Calculated properties

Within HSE06-D3(BJ)//r²SCAN+rVV10, the reaction AlBr3* → Al vacancy + AlBr3(g) at a top Al atom (originally bonded to 3 O and 3 F) on (0001) surface of fluorinated α-Al2O3, 15.3 F atoms/nm² (1.37 nm² surface cell) (remark: not checked against measurements) is found to have a desorption energy (E_des) of the etch product of 1.20 eV.